[DFT (PBEsol)] CuPt-ordered GaInAs2, (11-20) surface, 6.2 Å slab: calculated direct gap Eg,dir = 0.639 eV [lab value: bulk Ga0.5In0.5As (alloy, F-43m): band gap 0.75 eV]
[r2SCAN meta-GGA] 1T-PtSe2 (space group P-3m1), 2D slab, 1 layer thick: calculated direct gap Eg,dir = 1.807 eV
[HSE06@PBE] Cd2MgO3 (space group P3m1): calculated direct gap Eg,dir = 1.579 eV
[r2SCAN+rVV10] Mg2BrCl3 (space group C2/m), 2D slab, 1 layer thick: calculated direct gap Eg,dir = 6.470 eV